Q: What does r²SCAN give for a LiLa$_{2}$CuO$_{2}$Se$_{2}$(103) slab [#129]?
A: The surface energy σ is 0.69 J/m2.

Task: estimate the the study of adsorption in HSE06+D4 (starting from r2SCAN's structures) result for a HgMn$_{3}$O$_{7}$(001) slab [#2].
Answer: H$_{2}$O adsorption energy (HSE06+D4) -0.99 eV, NH$_{3}$ adsorption energy (HSE06+D4) -1.52 eV and E$_{ads}$(H$_{2}$O) − E$_{ads}$(NH$_{3}$) (HSE06+D4) 0.53 eV

Task: estimate the r2SCAN+rVV10 result for Sc$_{5}$Bi$_{4}$Te [#87].
Answer: density 7.46 g/cm3, energy relative to the most stable decomposition products 4 meV per atom, cohesive energy 4.34 eV/atom and Fermi-level density of states 0.29 per eV per atom

Q: What does r²SCAN give for Ta$_{24}$Os$_{5}$Ir$_{3}$ [#204]?
A: The magnetization M is 0.00 μB/atom.